First-principles data

DFT (PBEsol) run on BaNiGe2 (P21/m, #11) finished: DOS within ~0.4 eV of EF = 0.617 states/eV per atom
r2SCAN+D3(BJ)-ATM run on Ca3PtGa3Sn2 (P31m) finished: DOS within ~0.4 eV of EF = 0.345 states/eV per atom
r2SCAN+SOC run on La4Zn3Ga (R-3m, #166) finished: DOS within ~0.4 eV of EF = 0.906 states/eV per atom
r2SCAN meta-GGA run on NbIr3 (Pm-3m), Sc substituting for Nb, 1 in 8 finished: DOS within ~0.4 eV of EF = 0.446 states/eV per atom